| Formula | Case | Theory | Remark | Initial-state O 1s core-level binding energy shift relative to the O average in the defect-free film [eV] | Initial-state ΔBE(O 1s) vs. the same atom without the defect [eV] |
|---|---|---|---|---|---|
| amorphous In-Ga-Zn oxide (In:Ga:Zn = 1:4:1) | O atom (of a hydroxyl; neighbours Ga at 1.85 Å (which has 4 O), In at 2.22 Å (6 O); H at 0.969 Å; 0.97 Å from the defect) at interstitial H (charge +1; as a hydroxyl; nearest metals Ga at 2.5 Å, In at 2.7 Å, Ga at 2.8 Å, In at 3.1 Å and Ga at 3.2 Å) | r²SCAN | not checked against measurements; a learned potential made the glass; without the cell's charged background, about 0.2 eV higher per unit of positive charge; with the core hole its sign may differ | 0.84 | 1.44 |
| amorphous InGaZnO4 | O atom (bonded to 2 In and 1 Ga; 2.91 Å from the defect) at an O vacancy (charge 0; the missing O was bonded to 2 Ga and 1 Zn; nearest metals Ga at 1.6 Å, Ga at 1.6 Å, Zn at 2.0 Å, Zn at 3.8 Å and In at 3.8 Å) | r²SCAN | not checked against measurements; a learned potential made the glass; with the core hole its sign may differ | -0.15 | -0.03 |
| a-In–Ga–Zn–O with cation ratio In:Ga:Zn = 4:2:3 | O atom (bonded to 4 In; 3.88 Å from the defect) at an O vacancy holding two H (charge +2; as one H on metal and a hydroxyl; the missing O was bonded to 4 In; nearest metals In at 2.1 Å, In at 2.3 Å, In at 2.6 Å, In at 2.6 Å and In at 3.3 Å) | r²SCAN | not checked against measurements; a learned potential made the glass; without the cell's charged background, about 0.2 eV higher per unit of positive charge; with the core hole its sign may differ | -0.03 | 0.11 |
| a-In–Ga–Zn–O with cation ratio In:Ga:Zn = 2:1:2 | O atom (bonded to 2 Ga and 2 Zn; 3.50 Å from the defect) at an O vacancy (charge 0; the missing O was bonded to 1 In, 1 Ga and 1 Zn; nearest metals Ga at 1.5 Å, Zn at 1.6 Å, In at 2.2 Å, Zn at 3.3 Å and Zn at 3.4 Å) | r²SCAN | not checked against measurements; a learned potential made the glass; with the core hole its sign may differ | 0.45 | 0.01 |
| amorphous Ga2O3 | O atom (bonded to 3 Ga; 2.54 Å from the defect) at interstitial H (charge -1; as a hydroxyl; nearest metals Ga at 2.4 Å, Ga at 2.4 Å, Ga at 2.8 Å, Ga at 3.2 Å and Ga at 3.4 Å) | r²SCAN | not checked against measurements; a learned potential made the glass; metals trap two of the electrons, and in HSE06 such forms are almost never as stable as charge +1; includes a lasting rearrangement of the glass; without the cell's charged background, about 0.2 eV higher per unit of positive charge; with the core hole its sign may differ | -0.58 | -0.52 |
| a-In–Ga–Zn–O with cation ratio In:Ga:Zn = 1:3:2 | O atom (bonded to 1 In and 2 Zn; 3.84 Å from the defect) at interstitial H (charge -1; as a hydroxyl; nearest metals Zn at 2.4 Å, Zn at 2.5 Å, Ga at 2.5 Å, Zn at 2.8 Å and In at 3.1 Å) | r²SCAN | not checked against measurements; a learned potential made the glass; metals trap two of the electrons, and in HSE06 such forms are almost never as stable as charge +1; includes a lasting rearrangement of the glass; without the cell's charged background, about 0.2 eV higher per unit of positive charge; with the core hole its sign may differ | -0.45 | -0.08 |
| a-In–Ga–Zn–O with cation ratio In:Ga:Zn = 5:1:3 | O atom (bonded to 2 In and 2 Zn; 2.58 Å from the defect) at an O vacancy (charge +2; the missing O was bonded to 2 In and 1 Zn; nearest metals Zn at 2.2 Å, In at 2.3 Å, In at 2.7 Å, Zn at 3.2 Å and In at 3.3 Å) | r²SCAN | not checked against measurements; a learned potential made the glass; without the cell's charged background, about 0.2 eV higher per unit of positive charge; with the core hole its sign may differ | 0.32 | 0.49 |
| a-In–Ga–Zn–O with cation ratio In:Ga:Zn = 3:1:2 | O atom (neighbours Zn at 1.87 Å (which has 3 O), Ga at 1.87 Å (5 O), In at 2.08 Å (5 O); 2.66 Å from the defect) at an O vacancy holding one H (charge +1; as H on metal; the missing O was bonded to 3 In and 1 Zn; nearest metals Zn at 2.0 Å, In at 2.2 Å, In at 2.5 Å, In at 2.5 Å and In at 3.6 Å) | r²SCAN | not checked against measurements; a learned potential made the glass; without the cell's charged background, about 0.2 eV higher per unit of positive charge; with the core hole its sign may differ | 0.03 | 0.43 |
| amorphous InZnO_x (In/Zn = 5/1) | O atom (bonded to 3 In; 2.77 Å from the defect) at an O vacancy holding one H (charge +1; as H on metal; the missing O was bonded to 3 In and 1 Zn; nearest metals In at 2.0 Å, Zn at 2.5 Å, In at 2.6 Å, In at 2.8 Å and In at 3.0 Å) | r²SCAN | not checked against measurements; a learned potential made the glass; without the cell's charged background, about 0.2 eV higher per unit of positive charge; with the core hole its sign may differ | 0.14 | 0.21 |
| a-In–Ga–Zn–O with cation ratio In:Ga:Zn = 1:1:4 | O atom (bonded to 2 Ga and 1 Zn; 3.87 Å from the defect) at an O vacancy (charge +2; the missing O was bonded to 1 In, 1 Ga and 2 Zn; nearest metals Zn at 1.7 Å, Zn at 2.1 Å, Ga at 2.3 Å, In at 2.7 Å and Zn at 3.1 Å) | r²SCAN | not checked against measurements; a learned potential made the glass; without the cell's charged background, about 0.2 eV higher per unit of positive charge; with the core hole its sign may differ | 0.24 | -0.10 |
| amorphous In-Zn oxide (In:Zn = 1:3) | O atom (bonded to 4 Zn; 3.61 Å from the defect) at interstitial H (charge -1; as a hydroxyl; nearest metals Zn at 2.2 Å, Zn at 2.3 Å, Zn at 2.4 Å, Zn at 2.6 Å and In at 2.8 Å) | r²SCAN | not checked against measurements; a learned potential made the glass; it may ionize in a larger cell; metals trap two of the electrons, and in HSE06 such forms are almost never as stable as charge +1; without the cell's charged background, about 0.2 eV higher per unit of positive charge; with the core hole its sign may differ | 0.06 | 0.06 |
| amorphous In-Ga-Zn oxide (In:Ga:Zn = 2:2:1) | O atom (bonded to 2 In and 1 Zn; to 3 In and 1 Zn without the defect; 2.08 Å from the defect) at interstitial H (charge -1; as a hydroxyl; nearest metals Ga at 2.4 Å, In at 2.4 Å, Zn at 2.5 Å, Zn at 2.7 Å and In at 3.1 Å) | r²SCAN | not checked against measurements; a learned potential made the glass; metals trap two of the electrons, and in HSE06 such forms are almost never as stable as charge +1; includes a lasting rearrangement of the glass; without the cell's charged background, about 0.2 eV higher per unit of positive charge; with the core hole its sign may differ | -0.93 | -0.78 |
| amorphous In-Ga-Zn oxide (In:Ga:Zn = 3:1:1) | O atom (bonded to 2 In, 1 Ga and 1 Zn; 3.55 Å from the defect) at an O vacancy (charge +2; the missing O was bonded to 2 In, 1 Ga and 1 Zn; nearest metals Zn at 2.1 Å, In at 2.4 Å, Ga at 2.5 Å, In at 2.7 Å and Zn at 3.3 Å) | r²SCAN | not checked against measurements; a learned potential made the glass; includes a lasting rearrangement of the glass; without the cell's charged background, about 0.2 eV higher per unit of positive charge; with the core hole its sign may differ | -0.31 | -0.18 |
| amorphous In-Ga-Zn oxide (In:Ga:Zn = 2:1:3) | O atom (bonded to 1 In and 2 Zn; 2.77 Å from the defect) at interstitial H (charge -1; as H on metal; nearest metals Zn at 1.7 Å, In at 2.0 Å, Zn at 3.0 Å, In at 3.0 Å and Zn at 3.5 Å) | r²SCAN | not checked against measurements; a learned potential made the glass; usually not the lowest form at this charge; without the cell's charged background, about 0.2 eV higher per unit of positive charge; with the core hole its sign may differ | -0.44 | -0.34 |
| amorphous InZnO_x (In/Zn = 1/2) | O atom (neighbours Zn at 1.99 Å (which has 4 O), Zn at 2.01 Å (4 O), In at 2.14 Å (5 O), In at 2.31 Å (6 O); 2.35 Å from the defect) at interstitial H (charge -1; as H on metal; nearest metals Zn at 1.5 Å, In at 2.2 Å, Zn at 2.5 Å, In at 2.6 Å and Zn at 2.8 Å) | r²SCAN | not checked against measurements; a learned potential made the glass; usually not the lowest form at this charge; includes a lasting rearrangement of the glass; without the cell's charged background, about 0.2 eV higher per unit of positive charge; with the core hole its sign may differ | -0.01 | -0.38 |
| amorphous GaZnO_x (Ga/Zn = 2/1) | O atom (bonded to 1 Ga and 2 Zn; 3.36 Å from the defect) at interstitial H (charge -1; as a hydroxyl; nearest metals Zn at 2.6 Å, Zn at 2.6 Å, Zn at 2.6 Å, Zn at 2.7 Å and Zn at 2.7 Å) | r²SCAN | not checked against measurements; a learned potential made the glass; metals trap two of the electrons, and in HSE06 such forms are almost never as stable as charge +1; includes a lasting rearrangement of the glass; without the cell's charged background, about 0.2 eV higher per unit of positive charge; with the core hole its sign may differ | -1.06 | -0.63 |